Calculated properties

Task: estimate the r2SCAN meta-GGA result for HoOsB4 [Pbam].
Answer: average partial charge on holmium by Bader partitioning 1.73 e, average partial charge on osmium by Bader partitioning -0.07 e and average partial charge on boron by Bader partitioning -0.41 e

Task: estimate the r2SCAN meta-GGA result for Al5Ir6Nb [Immm].
Answer: average partial charge on niobium by Bader partitioning 1.60 e, average partial charge on iridium by Bader partitioning -2.11 e and average partial charge on aluminum by Bader partitioning 2.21 e

Q: What does r²SCAN+rVV10 give for Ba2BeAs2 [Ibam]?
A: The average partial charge on barium by Bader partitioning is 1.29 e, the average partial charge on beryllium by Bader partitioning is 1.47 e and the average partial charge on arsenic by Bader partitioning is -2.03 e.

Q: What does r²SCAN+U give for BaCoTeO5 [C2/c]?
A: The average partial charge on barium by Bader partitioning is 1.63 e, the average partial charge on cobalt by Bader partitioning is 1.39 e, the average partial charge on tellurium by Bader partitioning is 3.45 e and the average partial charge on oxygen by Bader partitioning is -1.29 e.

Q: What does r2SCAN meta-GGA give for Na2RbB6O10Br [Pnma]?
A: The average partial charge on rubidium by Bader partitioning is 0.88 e, the average partial charge on sodium by Bader partitioning is 0.90 e, the average partial charge on boron by Bader partitioning is 2.43 e, the average partial charge on oxygen by Bader partitioning is -1.64 e and the average partial charge on bromine by Bader partitioning is -0.84 e.

Q: What does r2SCAN meta-GGA give for Sr3In2F12 [P4/mbm]?
A: The average partial charge on strontium by Bader partitioning is 1.76 e, the average partial charge on indium by Bader partitioning is 2.19 e and the average partial charge on fluorine by Bader partitioning is -0.80 e.

Q: What does r2SCAN meta-GGA give for Cu4(NH3)(CN2)2 [P6_3mc]?
A: The average partial charge on copper by Bader partitioning is 0.57 e, the average partial charge on carbon by Bader partitioning is 1.73 e, the average partial charge on nitrogen by Bader partitioning is -1.41 e and the average partial charge on hydrogen by Bader partitioning is 0.43 e.

Task: estimate the r2SCAN meta-GGA result for Zr3CoAl3Ge2 [P-62m].
Answer: average partial charge on zirconium by Bader partitioning 1.37 e, average partial charge on cobalt by Bader partitioning -3.25 e, average partial charge on aluminum by Bader partitioning 1.23 e and average partial charge on germanium by Bader partitioning -2.28 e

Q: What does r2SCAN meta-GGA give for NaBa4CuO10C2 [I-42m]?
A: The average partial charge on sodium by Bader partitioning is 0.87 e, the average partial charge on barium by Bader partitioning is 1.60 e, the average partial charge on copper by Bader partitioning is 1.16 e, the average partial charge on carbon by Bader partitioning is 2.34 e and the average partial charge on oxygen by Bader partitioning is -1.31 e.

Q: What does r2SCAN meta-GGA give for InCu2Pd8 [C2/m]?
A: The average partial charge on palladium by Bader partitioning is -0.18 e, the average partial charge on copper by Bader partitioning is 0.27 e and the average partial charge on indium by Bader partitioning is 0.88 e.

Task: estimate the r²SCAN+rVV10 result for CuCs5P2 [P6_3/mmc].
Answer: average partial charge on cesium by Bader partitioning 0.66 e, average partial charge on copper by Bader partitioning -0.17 e and average partial charge on phosphorus by Bader partitioning -1.56 e

Task: estimate the r2SCAN meta-GGA result for CoNiRh [Imm2].
Answer: average partial charge on cobalt by Bader partitioning 0.31 e, average partial charge on nickel by Bader partitioning 0.05 e and average partial charge on rhodium by Bader partitioning -0.36 e

Task: estimate the r²SCAN+rVV10 result for Ag3MgSr2Sb4 [P-4m2].
Answer: average partial charge on strontium by Bader partitioning 1.46 e, average partial charge on magnesium by Bader partitioning 1.56 e, average partial charge on silver by Bader partitioning -0.31 e and average partial charge on antimony by Bader partitioning -0.89 e

Task: estimate the r2SCAN meta-GGA result for Zn6PtMg2 [C2/m].
Answer: average partial charge on magnesium by Bader partitioning 1.59 e, average partial charge on platinum by Bader partitioning -2.11 e and average partial charge on zinc by Bader partitioning -0.18 e

Q: What does r2SCAN meta-GGA give for Sn2In2LaBa [P-3m1]?
A: The average partial charge on barium by Bader partitioning is 1.22 e, the average partial charge on lanthanum by Bader partitioning is 1.43 e, the average partial charge on indium by Bader partitioning is -0.40 e and the average partial charge on tin by Bader partitioning is -0.92 e.

Task: estimate the r2SCAN meta-GGA result for cubic terbium dihydride.
Answer: average partial charge on terbium by Bader partitioning 1.63 e and average partial charge on hydrogen by Bader partitioning -0.81 e

Task: estimate the r2SCAN meta-GGA result for Cu19La5P12 [P-62m].
Answer: average partial charge on lanthanum by Bader partitioning 1.59 e, average partial charge on copper by Bader partitioning 0.21 e and average partial charge on phosphorus by Bader partitioning -0.99 e

Q: What does r²SCAN+rVV10 give for C14H10O4Sn [P-1]?
A: The average partial charge on tin by Bader partitioning is 1.43 e, the average partial charge on hydrogen by Bader partitioning is 0.07 e, the average partial charge on carbon by Bader partitioning is 0.20 e and the average partial charge on oxygen by Bader partitioning is -1.23 e.

Q: What does r2SCAN meta-GGA give for B2 AgY?
A: The average partial charge on yttrium by Bader partitioning is 1.59 e and the average partial charge on silver by Bader partitioning is -1.59 e.

Task: estimate the r2SCAN meta-GGA result for TaY3O7 [P-1].
Answer: average partial charge on yttrium by Bader partitioning 2.25 e, average partial charge on tantalum by Bader partitioning 3.04 e and average partial charge on oxygen by Bader partitioning -1.40 e

Q: What does r2SCAN meta-GGA give for La10Ge4N3 [I4/mmm]?
A: The average partial charge on lanthanum by Bader partitioning is 1.35 e, the average partial charge on germanium by Bader partitioning is -1.99 e and the average partial charge on nitrogen by Bader partitioning is -1.84 e.

Task: estimate the r2SCAN meta-GGA result for Co2ThAs2 [P4/nmm].
Answer: average partial charge on thorium by Bader partitioning 1.82 e, average partial charge on cobalt by Bader partitioning -0.19 e and average partial charge on arsenic by Bader partitioning -0.71 e

Q: What does r2SCAN meta-GGA give for Tl6Sc5 [Immm]?
A: The average partial charge on scandium by Bader partitioning is 1.39 e and the average partial charge on thallium by Bader partitioning is -1.16 e.

Q: What does r2SCAN meta-GGA give for V9Au2Al [Pmmm]?
A: The average partial charge on vanadium by Bader partitioning is 0.50 e, the average partial charge on gold by Bader partitioning is -2.04 e and the average partial charge on aluminum by Bader partitioning is -0.40 e.